Computed values

* Hg2K (No. 74), -1.2% uniaxial strain along [100]: DFT-PBE calculated E_g 0.00 eV; vs measured: unstrained Hg2K (Imma): band gap = 0 eV (a metal, no gap)
* Ag4In2Cl5Br (No. 156): HSE06@PBE calculated E_g 2.90 eV